Computed values

Formula  Space group  System  Method  Remark  Result
NbSiC2  R3m  -  PBE  -  N(E) within ~0.4 eV of EF 0.397 states/eV per atom
hcp Ca  -  -  r²SCAN  doubtful  N(E) within ~0.4 eV of EF 1.189 states/eV per atom
Si2CGe  P3m1  -  PBE  -  N(E) within ~0.4 eV of EF 0.213 states/eV per atom
mercury tantalum oxide (HgTaO3)  Pm-3m  v_Ta^{×}, 40-atom cell  vdW-DF2  doubtful  N(E) within ~0.4 eV of EF 0.117 states/eV per atom
lanthanum nickel tin silicide (LaNi2SnSi)  I4mm  In_Si, 1 in 5  r²SCAN+rVV10  -  N(E) within ~0.4 eV of EF 0.625 states/eV per atom
Sn4Te5SSe2  -  two-dimensional crystal  PBEsol  -  N(E) within ~0.4 eV of EF 0.306 states/eV per atom; alloy formation energy referenced to the corresponding Sn2S3Se and Sn2Te3Se sheets 12.89 meV atom⁻¹
δ-MoN  P63mc  Se_N (site 2 of 2), 12.5% Se  r²SCAN  -  N(E) within ~0.4 eV of EF 0.408 states/eV per atom
platinum indium arsenide (Pt8In2As)  P4/mmm  Ga_In, 1 in 8  PBEsol  -  N(E) within ~0.4 eV of EF 0.459 states/eV per atom
Nb2STeSe2  -  two-dimensional crystal  optB86b-vdW  -  N(E) within ~0.4 eV of EF 0.682 states/eV per atom
Au3Li  Pm-3m  Pd substituting for Li, 25% Pd  revPBE  -  N(E) within ~0.4 eV of EF 0.288 states/eV per atom
niobium vanadium nitride (NbVN2)  Pmm2  Ta_V, 1 in 8  r²SCAN  -  N(E) within ~0.4 eV of EF 0.138 states/eV per atom
Co3NiSi8  Pm-3m  neutral Si vacancy, 24-atom cell  PBEsol  -  N(E) within ~0.4 eV of EF 0.385 states/eV per atom
titanium cobalt silicide (TiCoSi)  Pnma  -  PBE  -  N(E) within ~0.4 eV of EF 0.774 states/eV per atom
PdSe2  Pa-3  -  PBEsol  -  N(E) within ~0.4 eV of EF 0.566 states/eV per atom
Sc-Ir-Cu-Al compound Sc4IrCuAl2  R-3m  v_Sc^{×} (next to 4 Al, 3 Cu and 1 Ir), under +0.5% of biaxial strain in the (0001) plane ({111} on the underlying cubic axes), 32-atom cell  PBE  -  N(E) within ~0.4 eV of EF 0.657 states/eV per atom
In2NP  R3m  -  LDA  -  N(E) within ~0.4 eV of EF 0.118 states/eV per atom
Ta3CN2  P-6m2  v_C^{×}, 24-atom cell  revPBE  -  N(E) within ~0.4 eV of EF 0.300 states/eV per atom
Si3C  P-4m2  -  PBE  -  N(E) within ~0.4 eV of EF 0.104 states/eV per atom
InAlAsSb  R3m  Se_As, 25% Se  PBE  -  N(E) within ~0.4 eV of EF 0.421 states/eV per atom
zirconium cobalt germanide (Zr4Co7Ge6)  Im-3m  Hf_Zr, 12.5% Hf  PBE  -  N(E) within ~0.4 eV of EF 0.526 states/eV per atom
manganese cobalt boride (MnCoB)  Fmmm  -  revPBE  -  N(E) within ~0.4 eV of EF 0.892 states/eV per atom; spin polarization near EF 2.09 %; maximum local spin moment 1.153 μ_B
GeCSi10  Cm  -  LDA  -  N(E) within ~0.4 eV of EF 0.090 states/eV per atom; enthalpy of mixing ΔH_mix from the C2/m end members GeSi5 and CSi5 -2.054 meV atom⁻¹
MgB2Si2  Pnnm  N_Si, 12.5% N  PBEsol  -  N(E) within ~0.4 eV of EF 0.298 states/eV per atom
Pd-Au-Al compound Pd5AuAl9  C2/m  close pair  PBE  -  N(E) within ~0.4 eV of EF 0.227 states/eV per atom; pair interaction energy E_int (negative values indicate attraction) 0.091 eV